Relaxed structures from a DFT study of N on B's site in BN (F-43m)

They can include metastable forms, forms that only their symmetry keeps from distorting, and reference structures, such as a clean host or a free molecule. Many lattices were held, and may come from another functional. Learned potentials proposed many of the starting structures, and made any amorphous part.

A supercell with the defect (47 B and 49 N atoms, charge -1, net moment 1 μB), relaxed in r2SCAN:
96
Lattice="7.2196 -3.6098 3.6098 7.2196 -1.8049 -5.4147 0 9.0245 -1.8049" pbc="T T T"
B 7.216 1.801 -5.408
B 9.019 3.605 -5.406
B 7.213 5.419 -5.431
B 10.832 5.412 -5.41
B 5.405 7.201 -5.424
N 8.122 -0.92 -4.525
N 6.322 0.902 -4.518
N 9.916 0.899 -4.501
N 8.111 2.704 -4.496
N 6.31 4.546 -4.549
N 9.927 4.507 -4.508
N 4.498 6.315 -4.52
N 8.125 6.311 -4.516
B 9.024 -1.812 -3.613
B 7.207 -0.042 -3.626
B 10.83 -0.001 -3.615
B 5.42 1.841 -3.604
B 9.007 1.817 -3.582
B 12.639 1.798 -3.625
B 7.192 3.643 -3.608
B 10.823 3.605 -3.604
B 5.398 5.423 -3.62
B 9.021 5.407 -3.6
B 3.595 7.218 -3.605
N 6.181 2.904 -2.844
N 11.735 -2.71 -2.708
N 6.308 -0.951 -2.718
N 9.932 -0.915 -2.716
N 13.538 -0.904 -2.707
N 8.138 0.792 -2.702
N 4.515 0.91 -2.702
N 11.729 0.901 -2.721
N 2.712 2.707 -2.704
N 9.918 2.704 -2.7
N 13.536 2.704 -2.726
N 4.479 4.547 -2.708
N 8.119 4.521 -2.704
N 11.733 4.51 -2.709
N 2.719 6.323 -2.68
N 6.313 6.314 -2.707
N 6.922 1.32 -2.099
B 12.637 -3.608 -1.803
B 7.215 -1.826 -1.808
B 10.827 -1.805 -1.81
B 5.399 -0.042 -1.816
B 9.044 -0.026 -1.782
B 12.625 0.006 -1.814
B 3.619 1.804 -1.804
B 10.814 1.801 -1.808
B 1.808 3.612 -1.804
B 5.415 3.643 -1.829
B 9 3.597 -1.762
B 3.599 5.43 -1.801
B 7.219 5.408 -1.802
B 1.806 7.223 -1.805
N 9.932 -2.71 -0.903
N 4.5 -0.924 -0.899
N 8.134 -0.926 -0.893
N 11.706 -0.897 -0.929
N 6.325 0.788 -0.886
N 2.715 0.907 -0.896
N 9.922 0.902 -0.904
N 0.906 2.705 -0.899
N 4.528 2.705 -0.908
N 2.707 4.509 -0.894
N 6.322 4.519 -0.904
N 9.95 4.537 -0.899
N 0.904 6.313 -0.903
N 4.517 6.315 -0.891
N 8.217 2.798 -0.811
B 10.835 -3.602 0.009
B 5.411 -1.814 0.003
B 9.032 -1.817 0.007
B 3.612 -0.005 -0.002
B 7.247 -0.028 0.023
B 10.818 0.014 -0.004
B 1.803 1.801 0.002
B 5.443 1.815 -0.016
B 9.005 1.849 -0.015
B 3.611 3.607 0.002
B 7.264 3.593 -0.027
B 5.423 5.41 -0.002
N 8.128 -2.71 0.909
N 2.714 -0.904 0.91
N 6.323 -0.915 0.911
N 4.529 0.899 0.889
N 8.127 0.898 0.906
N 6.33 2.7 0.891
N 4.513 4.508 0.901
N 8.127 4.532 0.922
B 9.032 -3.611 1.812
B 7.223 -1.813 1.811
B 5.42 -0.003 1.806
B 7.223 1.8 1.798
B 7.224 5.41 1.796
N 6.32 -2.709 2.709

A supercell with the defect (47 B and 49 N atoms, charge -1, net moment 1 μB), relaxed in HSE06:
96
Lattice="7.2196 -3.6098 3.6098 7.2196 -1.8049 -5.4147 0 9.0245 -1.8049" pbc="T T T"
B 7.216 1.801 -5.409
B 9.019 3.605 -5.406
B 7.213 5.42 -5.431
B 5.405 7.2 -5.425
N 8.121 -0.92 -4.525
N 6.321 0.901 -4.519
N 9.914 0.899 -4.499
N 8.11 2.704 -4.496
N 6.311 4.545 -4.547
N 9.927 4.507 -4.508
N 4.498 6.314 -4.52
N 8.125 6.311 -4.516
B 10.832 -3.612 -3.605
B 9.023 -1.811 -3.613
B 7.205 -0.042 -3.626
B 10.831 -0.001 -3.616
B 5.42 1.837 -3.604
B 9.004 1.817 -3.58
B 12.639 1.798 -3.625
B 7.193 3.643 -3.61
B 10.822 3.605 -3.604
B 5.399 5.422 -3.619
B 9.021 5.408 -3.601
B 3.595 7.218 -3.606
N 6.183 2.898 -2.841
N 11.735 -2.709 -2.708
N 6.307 -0.954 -2.719
N 9.93 -0.913 -2.716
N 13.538 -0.904 -2.708
N 8.125 0.795 -2.696
N 4.514 0.909 -2.703
N 11.729 0.901 -2.721
N 2.712 2.707 -2.704
N 9.918 2.704 -2.7
N 13.535 2.704 -2.726
N 4.48 4.545 -2.707
N 8.12 4.521 -2.703
N 11.733 4.51 -2.709
N 2.72 6.323 -2.679
N 6.314 6.313 -2.706
N 6.921 1.309 -2.1
B 12.637 -3.608 -1.804
B 7.215 -1.826 -1.808
B 10.826 -1.805 -1.811
B 5.399 -0.043 -1.818
B 9.042 -0.025 -1.781
B 12.626 0.006 -1.814
B 3.618 1.804 -1.804
B 10.814 1.801 -1.807
B 1.808 3.612 -1.804
B 5.414 3.643 -1.828
B 9.003 3.6 -1.761
B 3.601 5.43 -1.799
B 7.219 5.408 -1.802
B 1.807 7.224 -1.805
N 9.932 -2.71 -0.904
N 4.5 -0.924 -0.9
N 8.134 -0.927 -0.893
N 11.707 -0.898 -0.929
N 6.331 0.791 -0.899
N 2.715 0.908 -0.896
N 9.922 0.902 -0.903
N 0.906 2.706 -0.9
N 4.527 2.705 -0.908
N 2.707 4.509 -0.894
N 6.322 4.519 -0.903
N 9.95 4.538 -0.899
N 0.904 6.314 -0.903
N 4.518 6.316 -0.891
N 8.221 2.801 -0.808
B 10.835 -3.602 0.008
B 5.412 -1.813 0.003
B 9.032 -1.817 0.007
B 3.612 -0.004 -0.002
B 7.248 -0.028 0.02
B 10.82 0.012 -0.004
B 1.802 1.801 0.003
B 5.445 1.815 -0.019
B 9.009 1.849 -0.012
B 3.611 3.607 0.003
B 7.265 3.596 -0.023
B 5.423 5.41 -0.001
N 8.128 -2.709 0.908
N 2.714 -0.903 0.91
N 6.323 -0.913 0.909
N 4.53 0.899 0.887
N 8.128 0.898 0.906
N 6.331 2.7 0.891
N 4.513 4.508 0.901
N 8.127 4.533 0.922
B 9.032 -3.61 1.812
B 7.223 -1.812 1.811
B 5.42 -0.002 1.805
B 7.223 1.8 1.797
B 7.224 5.411 1.797
N 6.32 -2.709 2.708

A supercell with the defect (47 B and 49 N atoms, charge -1, net moment 1 μB), relaxed in PBEsol:
96
Lattice="7.2196 -3.6098 3.6098 7.2196 -1.8049 -5.4147 0 9.0245 -1.8049" pbc="T T T"
B 7.216 1.802 -5.409
B 9.019 3.605 -5.406
B 7.214 5.421 -5.432
B 10.831 5.412 -5.41
B 5.405 7.201 -5.424
N 8.122 -0.92 -4.525
N 6.322 0.903 -4.518
N 9.915 0.899 -4.5
N 8.111 2.704 -4.496
N 6.311 4.546 -4.549
N 9.927 4.508 -4.508
N 4.498 6.314 -4.52
N 8.125 6.312 -4.516
B 9.023 -1.811 -3.614
B 7.204 -0.04 -3.625
B 10.831 -0.002 -3.616
B 5.421 1.838 -3.602
B 9.006 1.815 -3.58
B 12.638 1.798 -3.624
B 7.195 3.645 -3.61
B 10.823 3.605 -3.604
B 5.399 5.421 -3.619
B 9.022 5.408 -3.601
B 3.594 7.217 -3.607
N 6.182 2.906 -2.843
N 11.735 -2.709 -2.708
N 6.308 -0.951 -2.717
N 9.932 -0.914 -2.717
N 13.538 -0.904 -2.708
N 8.135 0.794 -2.699
N 4.515 0.909 -2.702
N 11.729 0.901 -2.721
N 2.712 2.707 -2.704
N 9.918 2.704 -2.7
N 13.535 2.705 -2.726
N 4.479 4.546 -2.707
N 8.121 4.521 -2.704
N 11.733 4.511 -2.709
N 2.717 6.322 -2.681
N 6.314 6.313 -2.706
N 6.926 1.326 -2.095
B 12.637 -3.608 -1.803
B 7.215 -1.826 -1.807
B 10.827 -1.806 -1.811
B 5.399 -0.041 -1.819
B 9.046 -0.026 -1.782
B 12.626 0.006 -1.814
B 3.618 1.804 -1.804
B 10.815 1.8 -1.808
B 1.809 3.612 -1.803
B 5.414 3.644 -1.826
B 9.001 3.598 -1.765
B 3.599 5.43 -1.799
B 7.219 5.408 -1.802
B 1.805 7.223 -1.806
N 9.933 -2.71 -0.903
N 4.5 -0.924 -0.9
N 8.134 -0.927 -0.893
N 11.708 -0.898 -0.928
N 6.328 0.79 -0.889
N 2.714 0.907 -0.896
N 9.923 0.902 -0.902
N 0.906 2.705 -0.9
N 4.526 2.705 -0.907
N 2.707 4.509 -0.894
N 6.322 4.519 -0.903
N 9.949 4.536 -0.9
N 0.904 6.314 -0.903
N 4.517 6.316 -0.891
N 8.213 2.793 -0.816
B 10.835 -3.602 0.008
B 5.411 -1.814 0.003
B 9.033 -1.817 0.008
B 3.611 -0.005 -0.003
B 7.247 -0.029 0.024
B 10.82 0.012 -0.003
B 1.802 1.8 0.002
B 5.445 1.813 -0.017
B 9.007 1.844 -0.014
B 3.61 3.607 0.003
B 7.26 3.594 -0.025
B 5.422 5.41 -0.001
N 8.128 -2.71 0.908
N 2.713 -0.904 0.909
N 6.323 -0.915 0.91
N 4.53 0.899 0.887
N 8.129 0.897 0.906
N 6.33 2.7 0.891
N 4.513 4.508 0.902
N 8.126 4.531 0.92
B 9.031 -3.611 1.811
B 7.223 -1.813 1.811
B 5.42 -0.003 1.806
B 7.223 1.8 1.798
B 7.222 5.411 1.796
N 6.32 -2.709 2.709

A supercell with the defect (47 B and 49 N atoms, charge -1, net moment 1 μB), relaxed in RPBE:
96
Lattice="7.2196 -3.6098 3.6098 7.2196 -1.8049 -5.4147 0 9.0245 -1.8049" pbc="T T T"
B 7.217 1.802 -5.409
B 9.019 3.605 -5.406
B 7.214 5.421 -5.432
B 10.831 5.412 -5.41
B 5.405 7.201 -5.424
N 8.122 -0.92 -4.525
N 6.322 0.903 -4.518
N 9.917 0.899 -4.502
N 8.111 2.704 -4.496
N 6.311 4.547 -4.549
N 9.927 4.508 -4.508
N 4.498 6.314 -4.52
N 8.125 6.312 -4.516
B 9.023 -1.811 -3.614
B 7.205 -0.039 -3.624
B 10.831 -0.002 -3.616
B 5.421 1.838 -3.603
B 9.008 1.815 -3.582
B 12.638 1.798 -3.624
B 7.195 3.645 -3.61
B 10.823 3.605 -3.604
B 5.399 5.422 -3.619
B 9.022 5.408 -3.601
B 3.594 7.217 -3.606
N 6.181 2.907 -2.843
N 11.735 -2.71 -2.708
N 6.309 -0.951 -2.717
N 9.933 -0.915 -2.716
N 13.538 -0.904 -2.708
N 8.143 0.794 -2.704
N 4.515 0.909 -2.702
N 11.729 0.901 -2.72
N 2.712 2.707 -2.704
N 9.918 2.704 -2.7
N 13.536 2.705 -2.725
N 4.478 4.546 -2.707
N 8.121 4.521 -2.704
N 11.733 4.511 -2.709
N 2.717 6.322 -2.681
N 6.314 6.313 -2.706
N 6.922 1.33 -2.099
B 12.637 -3.608 -1.803
B 7.215 -1.825 -1.807
B 10.827 -1.806 -1.811
B 5.4 -0.04 -1.817
B 9.047 -0.027 -1.782
B 12.626 0.006 -1.814
B 3.618 1.804 -1.804
B 10.815 1.801 -1.808
B 1.809 3.612 -1.803
B 5.413 3.645 -1.826
B 9.001 3.597 -1.765
B 3.598 5.43 -1.799
B 7.219 5.408 -1.802
B 1.806 7.223 -1.806
N 9.933 -2.71 -0.903
N 4.5 -0.924 -0.9
N 8.134 -0.926 -0.894
N 11.707 -0.898 -0.928
N 6.323 0.79 -0.88
N 2.715 0.907 -0.896
N 9.922 0.902 -0.903
N 0.906 2.705 -0.899
N 4.527 2.705 -0.907
N 2.707 4.509 -0.894
N 6.322 4.519 -0.903
N 9.948 4.536 -0.9
N 0.904 6.314 -0.903
N 4.517 6.315 -0.891
N 8.211 2.792 -0.818
B 10.835 -3.602 0.008
B 5.411 -1.814 0.003
B 9.033 -1.817 0.008
B 3.611 -0.005 -0.002
B 7.247 -0.029 0.025
B 10.82 0.012 -0.003
B 1.803 1.8 0.002
B 5.443 1.813 -0.015
B 9.006 1.845 -0.015
B 3.611 3.606 0.002
B 7.261 3.593 -0.026
B 5.422 5.41 -0.001
N 8.128 -2.71 0.908
N 2.713 -0.904 0.909
N 6.323 -0.916 0.912
N 4.528 0.899 0.889
N 8.128 0.897 0.906
N 6.33 2.7 0.891
N 4.513 4.508 0.902
N 8.126 4.53 0.92
B 9.031 -3.612 1.811
B 7.223 -1.814 1.812
B 5.42 -0.003 1.806
B 7.223 1.8 1.798
B 7.223 5.41 1.796
N 6.32 -2.709 2.709
